{"formula": "C49-TiSi2(010)/Si0.5Ge0.5(001) interface with Ga substituted for Ge or Si", "case": "at a coverage of 1.62 × 10¹⁴ atoms cm⁻²", "xc": "r2SCAN", "remark": "a nearly equal site gives another shift; an idealized interface; this method failed its lab check", "energy relative to the main interface site (in place of Si, in the interior of Si0.5Ge0.5) [eV]": 0.74, "energy relative to the main interface site (in place of Ge, in the interior of Si0.5Ge0.5) [eV]": 0.76, "energy relative to the main interface site (in place of Si, in the sixth atomic layer of Si0.5Ge0.5) [eV]": 0.65, "energy relative to the main interface site (in place of Si, in the third atomic layer of Si0.5Ge0.5) [eV]": 0.37, "energy relative to the main interface site (in place of Si, in the first atomic layer of Si0.5Ge0.5) [eV]": 0.01, "energy relative to the main interface site (in place of Ge, in the first atomic layer of Si0.5Ge0.5) [eV]": 0.00}
{"formula": "ZrSiSe(001)/MgGeO3(110) interface", "xc": "r2SCAN+rVV10", "remark": "this method failed a lab check: work of separation", "work of separation [J/m²]": 0.37}